Simulation summary

TiRu2Si [Fm-3m, No. 225]
functional: optB88-vdW
electronic density of states near the Fermi level (within about 0.2 eV): 0.025 states/eV per atom

CrCdO6I [P312, No. 149]
functional: DFT (PBEsol)
highest spin magnetic moment among all atomic sites: 2.532 μ_B

V7Ru [I4/mmm, No. 139], -1.5% axial strain in the [001] direction
functional: DFT (r2SCAN)
atomic volume: 13.1 A^3/atom

Pb4SnS2Se3 [R-3m, No. 166], under biaxial strain of +2% in the (0001) plane
functional: DFT (r2SCAN)
atomic volume: 28.4 A^3/atom

Sr3MnBi2O9 [P-3m1, No. 164]
functional: hybrid DFT (HSE06)
atomic volume: 14.0 A^3/atom

In2HfC [P63/mmc, No. 194]
functional: r²SCAN+SOC
atomic volume: 18.4 A^3/atom

TiNb2Mn3 [P4/mmm, No. 123], +2.4% axial strain in the [001] direction
functional: PET-OMat-S (machine-learned potential)
ΔE vs. the undeformed cell: 7.270 meV/atom
uniaxial stress (+ tensile, − compressive): 6.848 GPa

Ba2Lu2O5 [C2/m]
functional: MACE-MPA-0 (machine-learned potential)
shear modulus (VRH average): 27.13 GPa
Young's modulus (Voigt–Reuss–Hill average): 69.43 GPa
isotropic Poisson ratio (VRH): 0.280
polycrystalline longitudinal elastic wave velocity vl: 3.536 km s⁻¹
polycrystalline shear wave velocity: 1.956 km s⁻¹
Debye temperature derived from elastic moduli: 246.1 K

Au5NiBi [P4/mmm, No. 123]
functional: hybrid DFT (HSE06)
remark: without LO-TO splitting
highest Γ-point phonon frequency: 156 cm⁻¹

Be2Mg3Se2Te3 [R3m, No. 160]
functional: PET-OMat-S (machine-learned potential)
bulk modulus B: 43 GPa

Ru5Al2In [Cmmm, No. 65]
functional: DFT (r2SCAN)
magnetic moment per atom: 0.28 μ_B/atom

CsVCl6 [F-43m, No. 216]
functional: SCAN
heat of formation: -1.50 eV/atom

AlB4As5 [Imm2, No. 44]
functional: DFT (PBEsol)
remark: doubtful
electron band mass: 0.31 m_e

Cu3Co5 [Pmm2, No. 25]
functional: DFT (PBEsol)
magnetic moment per atom: 0.99 μ_B/atom

FeCo2Ni [P4/mmm, No. 123]
functional: PET-OMat-S (machine-learned potential)
shear modulus (VRH average): 82.69 GPa
Young's modulus (Voigt–Reuss–Hill average): 214.1 GPa
elastic stiffness coefficient c11: 235.9 GPa
elastic stiffness coefficient c12: 150.4 GPa
elastic stiffness coefficient c13: 144.3 GPa
elastic stiffness coefficient c33: 216.8 GPa

LiAg2SbSe4 [I-4]
functional: evGW0@r²SCAN
calculated minimum direct energy gap: 1.273 eV